zirconium sulfocarbide MAX phase by DFT-r2SCAN => net moment 0.00 μB per atom
Ca2Al2O5 (Ima2), (411) surface by r2SCAN+rVV10 (remark: may be polar) => surface energy 1.86 J/m²
(1 0 0) Mg2Rh3Sn surface (No. 65) by DFT-r2SCAN => work function 4.38 eV
ordered InAs0.2P0.8 (No. 82) by r2SCAN+rVV10 => net moment 0.00 μB per atom
(1 0 0) Th6Mn23-type Zr6Fe23 surface by DFT-r2SCAN (remark: on the Zr4Fe3 side of (100), O next to Fe and Zr, H to Zr) => energy of H2O's fragments side by side in r2SCAN -3.29 eV
Mg2BN2Br (C2/c), (001) surface by DFT-r2SCAN => ionization potential 6.05 eV
(1 3 0) Zr3CuO surface (No. 63) by DFT-r2SCAN => surface energy 1.67 J/m²
black dioptase (copper(II) metasilicate) by r2SCAN+U+rVV10 => bulk modulus 89 GPa